When the Se_{Po} defect in Bi₂Pb₂Po₂S₃ (P3̄m1, no. 164) (1-in-8 replacement) is calculated with r²SCAN+rVV10, the substitution energy is -0.45 eV. We ran r2SCAN meta-GGA on Al₇As₃P₂Sb₂ (R3m, no. 160) and found that its lattice constant a is 4.071 Å and its lattice constant c is 70.04 Å. When the Bi_{Te} defect (site 1 of 2) in NbSe₆Te₂W₃ (P3m1, no. 156) (1-in-6 replacement) is calculated with HSE06 hybrid DFT (remark: doubtful: it includes the strain energy of another functional's geometry), the substitution energy is 1.85 eV. We ran r2SCAN meta-GGA on the neutral V_{Zn} defect (5-fold site) in AlLa₂Pt₄Zn₃ (P4̄m2, no. 115) (30-atom cell, chemical potentials of the pure elements) and found that its formation energy is 1.14 eV. We ran HSE06 hybrid DFT on Ni₈Pt(100) (I4/mmm, no. 139) (11.2 Å thick) (remark: doubtful: the cells may be in different spin or electronic states, so their differences needn't come from the stated change) and found that its density of states within about 0.2 eV of the Fermi level is 0.256 states/eV per atom, its spin polarisation near the Fermi level is -19.51 % and its largest spin moment on one atom is 1.082 μB. We ran r²SCAN+SOC on Pt substituting for Ir in CaIr2Ge2 (I4/mmm) (1 in 10) and found that its density of states within about 0.4 eV of the Fermi level is 0.284 states/eV per atom. When Mn2Ge (P63/mmc) is calculated with r2SCAN meta-GGA, the calculated band gap is 0.00 eV. We ran r2SCAN meta-GGA on LaRuSn (C2/m) and found that its formation energy is -0.63 eV per atom. We ran optB88-vdW on a (100) film of SrCuO2 (about 9 Å thick, with Ni for the outermost Cu) and found that its density of states within about 0.2 eV of the Fermi level is 0.354 states/eV per atom, its spin polarisation near the Fermi level is -37.58 % and its largest spin moment on one atom is 0.541 μB. We ran HSE06 hybrid DFT on a neutral Ir vacancy (site 3 of 3) in Y2Ir4GaGe3 (P-4m2) (30-atom cell, from the pure elements) (remark: doubtful: it includes the strain energy of another functional's geometry) and found that its formation energy is 1.26 eV. When Cd₃Mg₂Se₂Te₃ (Imm2, no. 44) is calculated with HSE06 hybrid DFT, the formation energy is -0.85 eV per atom. We ran r2SCAN meta-GGA on ClHLi₂(112̄0) (R3̄m, no. 166) (8.3 Å thick) and found that its calculated band gap is 4.17 eV. We ran HSE06 hybrid DFT on CrSnTe₈V₃ (R3m, no. 160) and found that its largest spin moment on one atom is 3.458 μB. We ran r2SCAN meta-GGA on SbSc₃Se₂(010) (C2/c, no. 15) (5.9 Å thick) and found that its density of states within about 0.2 eV of the Fermi level is 0.457 states/eV per atom. We ran PBE0 on the Sb_{Se} defect (site 3 of 3) in Pb₈S₅Se₃ (Cm, no. 8) (16.7% Sb substitution) (remark: doubtful) and found that its net spin moment of the cell is 0.000 μB and its largest spin moment on one atom is 0.000 μB. We ran optB88-vdW on Fe₅Ir(101) (P4/mmm, no. 123) (10.7 Å thick) and found that its density of states within about 0.2 eV of the Fermi level is 1.059 states/eV per atom, its spin polarisation near the Fermi level is -8.36 % and its largest spin moment on one atom is 3.126 μB. We ran rVV10 on the neutral V_{W} defect in Mo₂Te₈TiW (P6̄m2, no. 187) (48-atom cell, chemical potentials of the pure elements) and found that its formation energy is 1.95 eV. When the Mn_{Ru} defect in Ba₃O₉Ru₂Zr (P6₃/mmc, no. 194) (1-in-4 replacement) is calculated with r²SCAN+rVV10, the spin polarisation near the Fermi level is -70.39 %, the net spin moment of the cell is 1 μB and the largest spin moment on one atom is 2.578 μB. We ran HSE06 hybrid DFT on IrRu(001) (Pmma, no. 51) (14.1 Å thick) and found that its work function is 5.34 eV. When the Cd_{Mg} defect in Mg₂NiPd (P4/mmm, no. 123) (1-in-16 replacement) is calculated with WC, the density of states within about 0.4 eV of the Fermi level is 0.379 states/eV per atom. We ran GGA-PBEsol on the neutral V_{In} defect (site 1 of 2) in CoIn₃Pd₁₂ (P4/mmm, no. 123) (32-atom cell, chemical potentials of the pure elements) and found that its formation energy is 3.57 eV. We ran HSE06 hybrid DFT on HgZn5S3Te3 (P3m1) and found that its calculated widest gap near the Fermi level is 0.288 eV and its calculated gap between filled and empty levels is 0.288 eV. We ran r2SCAN meta-GGA on the (11-20) surface of Ba2Pd6GaAl (R-3) (13.3 Å film) (remark: doubtful: it includes the strain energy of another functional's geometry) and found that its surface energy is 1.09 J/m². We ran r2SCAN meta-GGA on the Mn_{Bi} defect (5-fold site) in Ag₄Ba₂Bi₃Sb (C222, no. 21) (1-in-9 replacement) (remark: doubtful) and found that its substitution energy is 1.59 eV.